Simulation summary

formula & symmetry & system & method & remark & result \\
\hline
Sc$_3$InS$_6$ & R3 & Mg$_{Sc}$, position 3a, x/a = 0, y/b = 0, z/c = 0 & r2SCAN with HSE06 band edges & further charges may be stable & transition level above valence band (+3/-1) 0.34 eV; transition level below conduction band (+3/-1) 2.07 eV \\
copper(I) tetrabromoaluminate & P$\bar{4}$2c & H$_{i}$ & HSE06 & - & transition level above valence band (+1/0) 1.36 eV; transition level below conduction band (+1/0) 2.62 eV; transition level above valence band (0/-1) 1.76 eV; transition level below conduction band (0/-1) 2.23 eV \\